| Compound | Space group | Theory | Result |
|---|---|---|---|
| Cd$_{2}$BeO$_{3}$ | Cmc2$_{1}$ | r²SCAN | square root of the per-axis mean-square displacement (MSD) of Cd at 0 K 0.040 Å; square root of the per-axis mean-square displacement (MSD) of Be at 0 K 0.059 Å; square root of the per-axis mean-square displacement (MSD) of O at 0 K 0.056 Å |
| Sr$_{2}$ZnSbP | Cmc2$_{1}$ | r²SCAN+rVV10 | square root of the per-axis mean-square displacement (MSD) of Sr at 0 K 0.045 Å; square root of the per-axis mean-square displacement (MSD) of Zn at 0 K 0.049 Å; square root of the per-axis mean-square displacement (MSD) of Sb at 0 K 0.040 Å; square root of the per-axis mean-square displacement (MSD) of P at 0 K 0.053 Å |
| Sr6MnN5 | P63/mcm | r²SCAN | square root of the per-axis mean-square displacement (MSD) of Sr at 0 K 0.043 Å; square root of the per-axis mean-square displacement (MSD) of Mn at 0 K 0.040 Å; square root of the per-axis mean-square displacement (MSD) of N at 0 K 0.066 Å |
| DyMgSn | I4/mmm | r²SCAN | square root of the per-axis mean-square displacement (MSD) of Dy at 0 K 0.035 Å; square root of the per-axis mean-square displacement (MSD) of Mg at 0 K 0.060 Å; square root of the per-axis mean-square displacement (MSD) of Sn at 0 K 0.037 Å |
| Ca$_{2}$Mg(CO$_{3}$)$_{3}$ | P31c | r²SCAN | square root of the per-axis mean-square displacement (MSD) of Ca at 0 K 0.050 Å; square root of the per-axis mean-square displacement (MSD) of Mg at 0 K 0.052 Å; square root of the per-axis mean-square displacement (MSD) of C at 0 K 0.052 Å; square root of the per-axis mean-square displacement (MSD) of O at 0 K 0.063 Å |
| Cu$_{2}$InF$_{6}$ | Pnnm | r²SCAN | square root of the per-axis mean-square displacement (MSD) of Cu at 0 K 0.049 Å; square root of the per-axis mean-square displacement (MSD) of In at 0 K 0.040 Å; square root of the per-axis mean-square displacement (MSD) of F at 0 K 0.069 Å |
| cubic Zr2C | Fd-3m | r²SCAN | square root of the per-axis mean-square displacement (MSD) of Zr at 0 K 0.033 Å; square root of the per-axis mean-square displacement (MSD) of C at 0 K 0.054 Å |
| BaMgSnSb₂ | Cmc2₁ | r²SCAN+rVV10 | square root of the per-axis mean-square displacement (MSD) of Ba at 0 K 0.043 Å; square root of the per-axis mean-square displacement (MSD) of Mg at 0 K 0.063 Å; square root of the per-axis mean-square displacement (MSD) of Sn at 0 K 0.045 Å; square root of the per-axis mean-square displacement (MSD) of Sb at 0 K 0.043 Å |
| spinel MnCr$_{2}$S$_{4}$ | - | r²SCAN | square root of the per-axis mean-square displacement (MSD) of Mn at 0 K 0.046 Å; square root of the per-axis mean-square displacement (MSD) of Cr at 0 K 0.041 Å; square root of the per-axis mean-square displacement (MSD) of S at 0 K 0.048 Å |
| Na$_{2}$Ti$_{3}$Cl$_{8}$ | C2/m | r²SCAN+U | square root of the per-axis mean-square displacement (MSD) of Na at 0 K 0.077 Å; square root of the per-axis mean-square displacement (MSD) of Ti at 0 K 0.051 Å; square root of the per-axis mean-square displacement (MSD) of Cl at 0 K 0.060 Å |
| CrOSe | C2/m | r²SCAN | square root of the per-axis mean-square displacement (MSD) of Cr at 0 K 0.039 Å; square root of the per-axis mean-square displacement (MSD) of O at 0 K 0.053 Å; square root of the per-axis mean-square displacement (MSD) of Se at 0 K 0.041 Å |
| Ca$_{2}$MnGaO$_{5}$ | Pnma | r²SCAN+U | square root of the per-axis mean-square displacement (MSD) of Ca at 0 K 0.048 Å; square root of the per-axis mean-square displacement (MSD) of Mn at 0 K 0.038 Å; square root of the per-axis mean-square displacement (MSD) of Ga at 0 K 0.037 Å; square root of the per-axis mean-square displacement (MSD) of O at 0 K 0.059 Å |
| CaSc$_{2}$O$_{4}$ | Pnma | r²SCAN | square root of the per-axis mean-square displacement (MSD) of Ca at 0 K 0.047 Å; square root of the per-axis mean-square displacement (MSD) of Sc at 0 K 0.040 Å; square root of the per-axis mean-square displacement (MSD) of O at 0 K 0.054 Å |
| L12 VRh$_{3}$ | - | r²SCAN | square root of the per-axis mean-square displacement (MSD) of V at 0 K 0.043 Å; square root of the per-axis mean-square displacement (MSD) of Rh at 0 K 0.032 Å |
| ScPtSi | Pnma | r²SCAN | square root of the per-axis mean-square displacement (MSD) of Sc at 0 K 0.045 Å; square root of the per-axis mean-square displacement (MSD) of Pt at 0 K 0.030 Å; square root of the per-axis mean-square displacement (MSD) of Si at 0 K 0.048 Å |
| Ti$_{3}$C$_{2}$N | Immm | r²SCAN | square root of the per-axis mean-square displacement (MSD) of Ti at 0 K 0.036 Å; square root of the per-axis mean-square displacement (MSD) of C at 0 K 0.049 Å; square root of the per-axis mean-square displacement (MSD) of N at 0 K 0.049 Å |